| crystal | system | functional | remark | result |
|---|---|---|---|---|
| low-density non-crystalline InGaZnO₄ (mass density 5.53 g/cm³) | Ga atom (bonded to 4 O; 3.75 Å from the defect) at interstitial H (charge -1; as H on metal; nearest metals Zn at 1.8 Å, In at 1.9 Å, Ga at 2.6 Å, Zn at 2.7 Å and Ga at 3.4 Å) | LAK on r2SCAN geometries | such values missed their lab check; a learned potential made the glass; usually not the lowest form at this charge | ⁷¹Ga C_Q 12.3 MHz |
| Si₂N₂O/Si(001) | Si dangling bond (backed by three Si, a centre of the Pb family) near the interface, 0.8 Å into the Si from interface 1, total charge 0, reaction: Si-H + H′2 → Si-H′ + HH′ | HISS | one path at one site in one model; the same calculation in HSE06 missed its lab check | ETS − EIS 2.62 eV; reverse energy barrier 2.74 eV; reaction energy ΔEr (EFS − EIS) -0.12 eV |